AuNa2KO2 in C2/c | DFT-r2SCAN | density 4.61 g/cm³ | cohesive energy 3.19 eV/atom
MoB6O12 in R-3 | r2SCAN+rVV10 | bulk modulus 21 GPa
Cu12Bi20Y2KO24Se10 in Pmm2 | r2SCAN+rVV10 | density 8.66 g/cm³ | energy above competing phases 59 meV/atom | cohesive energy 4.07 eV/atom | states at Fermi level 0.25 per eV per atom
KBa5BiZn3Ge5O21 in P21 | r2SCAN+U | density 5.08 g/cm³ | energy above competing phases 35 meV/atom
α-B in R-3m | DFT-r2SCAN | density 2.48 g/cm³ | energy above competing phases 0 meV/atom | cohesive energy 6.19 eV/atom; vs experiment: B (black): density 2.34 g/cm³; B (rhombohedral, R-3m): cohesive energy 5.77 eV per atom
Rh6GeSiAs2 in Amm2 | DFT-PBEsol | shear modulus 70 GPa | Young's modulus 187 GPa
beta-Ta in P42/mnm | DFT-r2SCAN | net magnetic moment 0.00 μB/atom
W2Ta5CsSi14N28 in Pm | DFT-r2SCAN | bulk modulus 78 GPa
(0001) In2Hf3C2 surface in P-3m1 | DFT-PBEsol | surface energy 0.75 J/m2
Ag2SiS3 in Cc | r2SCAN+rVV10 | shear modulus 19 GPa | Young's modulus 50 GPa
Zn2Hf2GeSi in C2/m | DFT-r2SCAN | shear modulus 63 GPa | Young's modulus 163 GPa
TaTiGdO6 in P21/c | DFT-r2SCAN | volume 12.0 Å³/atom
scheelite-type YVO4 in I41/a, (114) surface | DFT-r2SCAN | surface energy 1.00 J/m2
Ga6Zn3Ge3As4P8 in C2 | DFT-r2SCAN | binding energy of a hydrogen-like donor 20.7 meV | orbital radius of a hydrogen-like donor 27.6 Å | static permittivity that screens a point charge 12.5
SiTe2 in P21/c | HSE06+D3 | computed least direct gap 1.50 eV | computed band gap with spin-orbit coupling 0.81 eV | density 5.11 g/cm³ | energy above competing phases 14 meV/atom; vs experiment: SiTe2 (CdI2 type, P-3m1): density 4.39 g/cm³ (pycnometry)
BaSb2O6 in P-31m, interstitial H | r2SCAN, against HSE06's band edges | defect's donor level, below the conduction-band bottom 0.95 eV | defect's deepest level, from the nearer band edge 0.95 eV | formation energy of interstitial H⁺ at the valence-band top, from H2 gas -2.36 eV
pyrochlore V2Y2O7 | DFT-HSE06 | formation energy -3.16 eV/atom
Li8P2Se in Immm | DFT-HSE06 | computed least direct gap 2.19 eV | computed band gap with spin-orbit coupling 2.19 eV | density 2.08 g/cm³ | energy above competing phases 35 meV/atom
MoO2 in I41/a | DFT-r2SCAN | shear modulus 131 GPa | Young's modulus 341 GPa
PaDyO4 in I41/amd | r2SCAN, quasi-harmonic to first order | mean linear thermal expansion at 300 K by r2SCAN 9.1 10⁻⁶/K | mean linear thermal expansion from 300 to 1000 K by r2SCAN 10.3 10⁻⁶/K | mean Grüneisen parameter at 300 K by r2SCAN 2.24 | thermal pressure coefficient at 300 K by r2SCAN 5.75 MPa/K
ZrSc2CsAsTe3 in R3m | DFT-r2SCAN | volume 28.5 Å³/atom
NaZr3O2N2 in R-3m | DFT-PBEsol | bulk modulus 159 GPa
2-MnP4 in P-1 | DFT-HSE06 | computed least direct gap 1.70 eV; vs experiment: MnP4 (monoclinic 8-layer (8L), C2/c): band gap 0.28 eV (single crystal, thermal gap, twice the resistivity activation energy, resistivity vs temperature)
Ta2KRbTe2O12 in Imm2 | DFT-HSE06 | computed band gap 4.24 eV
ZnSeO3 in Pnma | DFT-r2SCAN | formation energy -1.15 eV/atom; vs experiment: ZnSeO3 (α): formation enthalpy -636.8 kJ/mol (single crystal, 298.15 K, solution calorimetry)
GaMnN2 in Pna21 | DFT-r2SCAN | volume 11.5 Å³/atom
(0001) Cd2Ag2P3S9 surface in R32 | DFT-r2SCAN | surface energy 0.03 J/m2
ThCo2PrLaSrO8 in Pma2 | DFT-HSE06 | volume 14.0 Å³/atom
ScSbO3 in R3m | DFT-HSE06 | volume 14.8 Å³/atom
(100) Sn2In2Cu surface in P4bm | DFT-r2SCAN | surface energy 0.43 J/m2
Nb4CoS4 in C2/m | DFT-r2SCAN | density 5.24 g/cm³ | cohesive energy 5.62 eV/atom | states at Fermi level 0.474 per eV per atom
Nb4Be4N7 in P63/m | DFT-r2SCAN | computed band gap 0.39 eV